First-principles data

Q: What does PBE+D3(BJ) give for ordered Hf0.75Zr0.25S1.75Se0.25 (#8) (ε = +2.4% along [010], all other strain components zero)?
A: The nearest-neighbor distance averaged over all atoms is 2.548 Å, the minimum first-shell distance around Zr is 2.545 Å and the distance from Zr to its farthest first-shell neighbor is 2.696 Å.

Task: estimate the rev-vdW-DF2 result for a 2D sheet of ordered PbS0.5Se0.5 (constrained to the Sn2SSe lattice).
Answer: nearest-neighbor distance averaged over all atoms 2.849 Å, vertical height h between the lowest and highest atoms 8.923 Å and mean Pb-site bond distance (CN = 3) 2.954 Å

Q: What does PBEsol give for a 2D sheet of STeTi (constrained to the HfSTe lattice)?
A: The nearest-neighbor distance averaged over all atoms is 2.561 Å, the vertical height h between the lowest and highest atoms is 3.562 Å and the mean radius of the first coordination shell around the titanium site is 2.460 Å.

Task: estimate the r2SCAN result for SnSi3Ge4 (Amm2) (+2.4% biaxial strain in the (001) plane, other dimensions held).
Answer: nearest-neighbor distance averaged over all atoms 2.462 Å, minimum first-shell distance around Ge 2.415 Å and distance from Ge to its farthest first-shell neighbor 2.621 Å

Q: What does PBE give for As2Ga3P (#119) (constrained to the Al3PAs2 lattice)?
A: The nearest-neighbor distance averaged over all atoms is 2.439 Å and the mean Ga-site bond distance (CN = 4) is 2.449 Å.

Q: What does PBE give for BiInPd4Y4 (#83) (constrained to the Y4Pd4AlBi lattice)?
A: The nearest-neighbor distance averaged over all atoms is 2.845 Å and the mean In-site bond distance (CN = 4) is 2.915 Å.

Q: What does PBEsol give for a 2D sheet of SnTe?
A: The nearest-neighbor distance averaged over all atoms is 2.879 Å, the vertical height h between the lowest and highest atoms is 3.129 Å, the a is 4.464 Å, the b lattice parameter is 4.466 Å and the mean Te-site bond distance (CN = 5) is 3.109 Å.

Task: estimate the PBEsol result for HfTi3N4 (Pm-3m) (on the lattice of HfCr3N4).
Answer: nearest-neighbor distance averaged over all atoms 2.125 Å and mean Ti-site bond distance (CN = 6) 2.125 Å

Task: estimate the PBEsol result for InSn (#12) (constrained to the AgIn lattice).
Answer: nearest-neighbor distance averaged over all atoms 2.851 Å and mean Sn-site bond distance (CN = 12) 3.079 Å

Task: estimate the PBEsol result for La2ScAlO6 (P4/mmm) (on the lattice of La2FeAlO6).
Answer: nearest-neighbor distance averaged over all atoms 2.010 Å and mean Sc-site bond distance (CN = 6) 1.929 Å

Q: What does r2SCAN give for a 2D sheet of ordered Hf0.5Zr0.5S2 (biaxial strain ε_∥ = +1.5%)?
A: The nearest-neighbor distance averaged over all atoms is 2.560 Å, the vertical height h between the lowest and highest atoms is 2.838 Å, the minimum first-shell distance around Hf is 2.550 Å and the distance from Hf to its farthest first-shell neighbor is 2.559 Å.

Q: What does PBEsol give for HfO3Zn (#155) (ε = +2.25% along [0001], all other strain components zero)?
A: The nearest-neighbor distance averaged over all atoms is 2.028 Å, the minimum first-shell distance around Hf is 2.035 Å and the distance from Hf to its farthest first-shell neighbor is 2.173 Å.